We ran r2SCAN-D4/SMD//B3LYP-D4 on the aqueous cleavage of the Zn-O bond of Zn(OH)(H2O)2-OZn(OH)(H2O)2 (a cluster model of an oxide of In, Ga, Zn or Sn, such as IGZO or ITO) by NH2OH (by its O) (plus 3 explicit H2O, etchant conc. 1 M, route beginning with attachment of the incoming group to the metal) (remark: this method missed its lab check; the change with temperature is unreliable; the metal has fewer neighbors than in many solids, so may react far more easily than its film; the metal may hold too few waters; ωB97M-V's barriers on metals are below measured ones; forms with a further bridge, which can be much lower, were left out) and found that its log10 of the Eyring rate per bond in s⁻¹ (80 °C, 1 mol/L of etchant) is 8.2.
We ran ωB97M-V/C-PCM//B3LYP-D4 on the aqueous cleavage of the Si-O bond of Si(CH2CH2CF3)(OH)2-OSiH3 (a cluster model of a low-k film or a silane's monolayer) by H3PO4 (3 additional explicit H₂O, etchant at 1 mol L⁻¹, associative reaction path) (remark: this method missed its lab check; the change with temperature is unreliable; a lower path may exist) and found that its log10 of the Eyring rate per bond in s⁻¹ (80 °C, 1 mol/L of etchant) is -0.7 and its log10 of the Eyring rate per bond in s⁻¹ (160 °C, 1 mol/L of etchant) is -0.3.
When the reaction of the H2F3⁻ anion with Si(CH2SiH3)(OH)2–NHSiH3 (model compound for SiCN) that cleaves the Si–N linkage in water (3 additional explicit H₂O, etchant at 1 mol L⁻¹, associative reaction path) is calculated with ωB97M-V/C-PCM//B3LYP-D4 (remark: this method missed its lab check; the change with temperature is unreliable; ωB97M-V's Si-N barriers are far below those from measured etch rates), the log10 of the Eyring rate per bond in s⁻¹ (80 °C, 1 mol/L of etchant) is 1.6.
We ran PBE0-D3(BJ)/SMD//B3LYP-D4 on HF- and H3O⁺-induced rupture of the Si-O linkage in the Si(C6H5)(OH)2-OSiH3 cluster (a model of a low-k film or a silane monolayer) in aqueous solution (explicit solvation by 3 extra waters, 1 molar etchant in preassociated form, associative channel) (remark: this method missed its lab check; the change with temperature is unreliable) and found that its log10 of the Eyring rate per bond in s⁻¹ (80 °C, 1 mol/L of preassociated etchant) is 2.9.